r2SCAN meta-GGA predicts that Hf2TiMoC4 (space group C2/m) (-1% uniaxial strain along [010]) has a V/N of 11 Å³/atom.

DFT (PBEsol) gives BiAlSb2 (space group P-4m2) (remark: without LO-TO splitting) a highest phonon wavenumber at q = 0 (without LO–TO splitting) of 281 cm^-1.

DFT (PBEsol) predicts that WRuIr2 (space group Pmm2) has a N(E) within ~0.2 eV of E_F of 0.588 states/eV per atom and a Fermi velocity averaged over the Fermi surface of 5.008 10⁵ m/s.

In experiments on BP (zincblende, F-43m), the electron mass is 0.67 m_e (300 K). DFT (PBE) predicts that wurtzite boron phosphide has a conduction-band effective mass of 0.35 m_e.